DFT results

K2TaI2Br4 in P-1, No. 2; r2SCAN+rVV10; electron density of states mass: 3.1 m_e; effective density of conduction states at 300 K: 1.3e+20 per cm³; distance to the next conduction band of its spin: 0.06 eV; hole mass: 4.4 m_e; hole density of states mass: 5.4 m_e; effective density of valence states at 300 K: 3.2e+20 per cm³